Calculations on an O atom (bonded to 3 In and 1 Zn; 3.04 Å from the defect) at an O vacancy holding one H (charge +1; as H on metal; the missing O was bonded to 1 In, 1 Ga and 1 Zn; nearest metals Ga at 1.8 Å, Zn at 2.1 Å, In at 2.4 Å, Zn at 3.0 Å and Ga at 3.5 Å) in a-InGaZnO4 with r²SCAN (remark: not checked against measurements; a learned potential made the glass; includes a lasting rearrangement of the glass; without the cell's charged background, about 0.2 eV higher per unit of positive charge; with the core hole its sign may differ) yield an initial-state O 1s binding-energy shift (relative to its element's mean in the defect-free film) of 0.43 eV and an initial-state O 1s binding-energy shift (relative to the same atom without the defect) of 0.17 eV.